When a neutral Ga vacancy in YPt4GaAl2 (space group R-3m) (32-atom cell) is calculated with rev-vdW-DF2, the electronic DOS in a window of about ±0.4 eV centered on the Fermi energy is 0.338 states/eV per atom. When the (100) surface of CdZn2O3 (space group I-4m2) (8.3 Å film) is calculated with WC (remark: doubtful: it includes the strain energy of another functional's geometry), the surface energy is 1.15 J/m^2.